A sheet of ZrPtSSe3 (Pm) (1 layer) was studied in r2SCAN+D3(BJ)-ATM (remark: doubtful), where its valence band maximum below the vacuum level equals 5.71 eV.

Within HSE06, the (1 0 0) face of BaRuIrGe$_2$ (barium ruthenium iridium germanide) (I-4m2, #119) (8.5 Å thick) is found to have a valence band maximum below the vacuum level of 3.86 eV.

Within r2SCAN+D3(BJ), the (1 0 0) face of AgCuIn$_2$Se$_4$ (silver copper indium selenide) (I-42m, #121) (8.9 Å thick) is found to have a valence band maximum below the vacuum level of 5.67 eV.

The (11-20) surface of LiLuTe2 (P-3m1) (4.2 Å film) was studied in PBEsol, where its valence band maximum below the vacuum level equals 5.72 eV.

Within HSE06, the (1 0 0) face of NaAg$_2$Cl$_3$ (sodium silver chloride) (I4/mmm, #139) (7.8 Å thick) is found to have a valence band maximum below the vacuum level of 6.40 eV.

Within r2SCAN+rVV10, a neutral Br-site vacancy in a sheet of YHBrI (calculated in a cell of 36 atoms) (remark: doubtful) is found to have a valence band maximum below the vacuum level of 4.35 eV.

Within HISS, the (11-20) surface of BiGaO3 (R-3) (10.3 Å film) is found to have a valence band maximum below the vacuum level of 7.33 eV.

The (0 1 0) face of Sc$_2$Ge$_2$Se$_5$ (Cm, #8) (10.9 Å thick) was studied in r²SCAN, where its valence band maximum below the vacuum level equals 5.28 eV.

Within PBEsol, the (110) surface of GaNbO4 (I41md) (4.6 Å film) is found to have a valence band maximum below the vacuum level of 7.94 eV.

A 2D form of GeSiS$_3$ (P2$_1$/c, #14) (number of layers: 2) was studied in LDA, where its valence band maximum below the vacuum level equals 6.02 eV.

The (1 1 0) face of zircon-type ScVO$_4$ (4.8 Å thick) was studied in HSE06, where its valence band maximum below the vacuum level equals 8.85 eV.

The (0 1 0) face of CdHg$_2$Zn$_2$Se$_5$ (cadmium mercury zinc selenide) (Imm2, #44) (8.3 Å thick) was studied in SCAN+rVV10, where its valence band maximum below the vacuum level equals 5.61 eV.